Simulation summary

amorphous Si$_{3}$N$_{4}$ with surface densities of 4.3 NH$_{2}$ and 4.3 NH per nm², methoxo(methyl)bis(methylcyclopentadienyl)hafnium adsorbed on a full inhibitor layer of acetic acid (bound by AcOH + NH2* → C2H3O2* + NH3; 4.3 per nm²), 1.16 nm² of surface per supercell by transition-state theory on r2SCAN+rVV10 (remark: not checked against measurements; one patch of a glass that a learned potential made; the slab has a lower form; with estimated vibrations) -> Arrhenius activation energy E$_{a}$,des for desorption of the intact molecule, T = 250 °C 0.74 eV, log10 of the attempt frequency for molecular desorption in s⁻¹ at 250 °C 18.8, common logarithm of k$_{des}$ in s⁻¹ for the molecularly adsorbed species leaving intact at 150 °C 9.9, common logarithm of k$_{des}$ in s⁻¹ for the molecularly adsorbed species leaving intact at 250 °C 11.6, common logarithm of k$_{des}$ in s⁻¹ for the molecularly adsorbed species leaving intact at 350 °C 12.7
gas-phase reaction Y(EtCp)3 + HF → Y(EtCp)2F + EtCpH by transition-state theory on r2SCAN-D4//PBE0-D3(BJ) (remark: not checked against measurements; the reactants first form a complex; the barrier from the reactants' complex may be much higher; at the collision or kT/h limit) -> log10 of the pseudo-first-order rate coefficient (s⁻¹) at 200 °C under 100 Pa of the co-reactant 6.9
CCCHCHCC(a) → CCHCHCC(a) + C(a) on the molybdenum (321) surface by RPBE//rev-vdW-DF2 -> activation barrier relative to the adsorbed reactant 1.24 eV
B$_{2}$H$_{6}$/OH:4H-SiC(0001), with each top-layer Si bonded to a single OH, adsorbed as the whole molecule, 1.02 per square nanometre by HSE06-D3//r2SCAN+rVV10 (remark: not checked against measurements; an idealized termination) -> adsorption energy, negative when adsorption is favourable -0.26 eV
formation of Al(CH$_{3}$CH)(C$_{2}$H$_{5}$)$_{2}$ and H$_{2}$O from Al(C$_{2}$H$_{5}$)$_{3}$ and OH via gas-phase abstraction by transition-state theory with Eckart tunneling on PBE0-D3(BJ)//ωB97X-D3(BJ) (remark: in ωB97M-V at 300 °C it's limited by collisions, so only an upper bound; overstated, as the saddle lies below the reactants; the pair may be trapped as a complex) -> decadic logarithm of the reaction rate constant in cm³ per molecule per second at 100 °C in the high-pressure limit -9.2, decadic logarithm of the reaction rate constant in cm³ per molecule per second at 200 °C in the high-pressure limit -9.2, decadic logarithm of the reaction rate constant in cm³ per molecule per second at 300 °C in the high-pressure limit -9.1, decadic logarithm of the reaction rate constant in cm³ per molecule per second at 400 °C in the high-pressure limit -9.1
alpha-Pt$_{2}$Si by RPBE + Boltzmann transport with electron-phonon scattering (remark: the same calculation in r2SCAN missed its lab check on Hall coefficients for a constant mean free path; so anisotropic that a polycrystal's value can lie far from the mean) -> normal Hall coefficient at 295 K (low field along a, negative for n-type conduction) -1.12 ×10⁻¹⁰ m³/C, ordinary part of the weak-field Hall coefficient at 295 K for H//c (R$_{H}$ < 0 if electron-like) 0.786 ×10⁻¹⁰ m³/C, direction-averaged ordinary low-field Hall coefficient R$_{H}$ at 295 K (negative for electrons) -0.483 ×10⁻¹⁰ m³/C, phonon-limited Hall mobility at 295 K from direction-averaged transport coefficients 10 cm²/Vs
clean TiN(100), inhibitor layer of methanethiol (bound by MeSH → CH3S* + ½ H2), 1.78 nm² of surface per supercell by RPBE//r2SCAN+rVV10 (remark: r2SCAN+rVV10 missed its lab check on layers' densities and losses; its electronic state is in doubt) -> ΔE per molecule added, θ = 3.9 → 5 nm⁻² -0.21 eV, ΔE per molecule added, θ = 5 → 5.6 nm⁻² 0.16 eV, ΔE per molecule added, θ = 5.6 → 6.2 nm⁻² 0.82 eV, ΔE per molecule added, θ = 6.2 → 6.7 nm⁻² 1.00 eV
dissociation of HOCl into ClO and H in the gas phase by CCSD(T)//ωB97X-D3(BJ) (remark: not checked against measurements) -> bond cleavage energy at 0 K 4.04 eV
clean Ru(0001), (cyclopentadienyl)tris(dimethylamido)hafnium adsorbed on a full inhibitor layer of pyridine (bound by pyridine → pyridine*; 2.5 per nm²), 10 Pa gas pressure, 1.57 nm² cell by transition-state theory on optB88-vdW//r2SCAN+rVV10 (remark: not checked against measurements; with estimated vibrations) -> lg θ$_{eq}$ for molecular adsorption at 250 °C, with no reactions considered -5.8
underdense amorphous InGaZnO$_{4}$ of density 5.53 g/cm³, O atom (bonded to 1 In and 3 Zn; 3.57 Å from the defect) at an O vacancy (charge +2; the missing O was bonded to 3 Ga and 1 Zn; nearest metals Ga at 2.1 Å, Zn at 2.3 Å, Ga at 2.4 Å, Ga at 2.4 Å and Ga at 3.1 Å) by HSE06 on r2SCAN geometries (remark: such values missed their lab check; a learned potential made the glass) -> ¹⁷O NMR quadrupolar coupling parameter C_Q -2.21 MHz
SiClI(ads) → SiI(ads) + Cl(ads) on Si-terminated NiSi$_{2}$(111) by rev-vdW-DF2 (remark: this method missed its lab check) -> activation barrier relative to the adsorbed reactant 0.20 eV
second transition state in the aqueous cleavage of the Si-C bond of Si(OSiH3)3-CH3 (a cluster model of a low-k organosilicate) by HF with H3O⁺, 3 further explicit waters, etchant at 1 mol/L, its parts already together, associative path; at this point: Si-C breaks and H transfer by ωB97M-V/SMD//B3LYP-D4 -> Si–C(leaving group) Wiberg bond index 0.47, IAO net charge q(Si) of the central atom 1.86 e, IAO charge on the leaving C -0.88 e
bare Cu(111) versus methylated amorphous SiO2 (a model of SiOCH), with 2.8 Si-CH3 and 1.4 OH per nm², initial uptake of bis(ethylcyclopentadienyl)ruthenium after the inhibitor (dimethylamino)dimethyl(3,3,3-trifluoropropyl)silane (100 Pa; a full layer wherever it stays), precursor at 10 Pa by transition-state theory on rev-vdW-DF2//r2SCAN+rVV10 (no better than guessing on published processes) (remark: this method missed its lab check on sticking probabilities; first steps on ideal surfaces, not a film's selectivity; one patch of a glass that a learned potential made; the limits are for a further step that takes 1 s or no time; the slab may have a lower form; this approach missed its lab check on selectivity; uptake on Cu(111) may be too high; uptake on SiOCH may be too high) -> lower limit of log_10[R$_{uptake}$(Cu(111))/R$_{uptake}$(SiOCH)] at 150 °C 22.0, lower limit of log_10[R$_{uptake}$(Cu(111))/R$_{uptake}$(SiOCH)] at 250 °C 17.1, lower limit of log_10[R$_{uptake}$(Cu(111))/R$_{uptake}$(SiOCH)] at 350 °C 14.2, upper bound on log10 of the uptake-rate ratio, Cu(111) to SiOCH, at 150 °C 24.2, upper bound on log10 of the uptake-rate ratio, Cu(111) to SiOCH, at 250 °C 18.8, upper bound on log10 of the uptake-rate ratio, Cu(111) to SiOCH, at 350 °C 15.7
gas-phase reaction NbFCl4 → NbCl4 + F by r2SCAN-D4//PBE0-D3(BJ) (remark: not checked against measurements) -> bond dissociation enthalpy at 298 K 462.4 kJ/mol
free-standing HfO$_{2}$ slab (parent phase: polar orthorhombic Pca21, orientation: (101), cation layers: 8), polar direction c, surface excess of 1 O per 36 Å² on each side, as peroxo species by r2SCAN+rVV10 (remark: not checked against measurements; it may have no barrier to the lower form; only metastable) -> average bond length in cation layer 7 from the positive polar surface 2.100 Å, average bond length in cation layer 8 from the positive polar surface 2.096 Å
Si dangling bond (backed by two Si and one O) with P in place of the Si near the interface of La-doped HfO2/SiO2 on Si(001), bottom interface Si(001)/SiO$_{2}$, no. 4, 0.4 Å on the Si side by DFT-HSE06 (remark: one site in one model; one charge is only metastable; this method missed its lab check) -> (0/-2) charge transition level above the Si VBM 2.04 eV